First-principles data

crystal & symmetry & case & method & result \\
\hline
NbTaZnO$_{6}$ & P2$_{1}$2$_{1}$2 & - & r2SCAN meta-GGA & shear modulus of elasticity 71 GPa; E-modulus 186 GPa \\
silver nickelate (AgNiO$_{2}$) & Pmmn & (102) surface & r2SCAN meta-GGA & WF 4.92 eV \\
Sr4HfO6 & R-3c & - & r2SCAN meta-GGA & average surface energy of the equilibrium crystal shape 0.98 J/m2; Wulff area ratio A$_{hkl}$/A$_{total}$ for the dominant form 44 %; ECS flatness 1; elongation of the Wulff polyhedron 1.4; sphericity of the Wulff shape 0.94; formation energy of a 5-nanometer particle -3.093 eV atom⁻¹ \\
alpha-magnesium orthosilicate & - & - & TASK & calculated TASK lowest direct band gap minus fundamental band gap 0.00 eV \\